- TaWAl6 (P4/mmm): DFT (PBEsol) (remark: without LO-TO splitting) highest zone-center phonon frequency 370 cm-1
- In6PAs3Sb2 (Cm): r2SCAN+D3(BJ)-ATM volume 25 Å³/atom
- 4H-ZnS (P63mc), +1.2% biaxial strain in the (0001) plane: DFT-LDA computed smallest direct gap 2.305 eV; vs experiment: unstrained ZnS (4H, P63mc): band gap 3.85 eV
- AlInO3 (Pm-3m, #221), under 8 GPa pressure: r2SCAN meta-GGA computed band gap 0.0 eV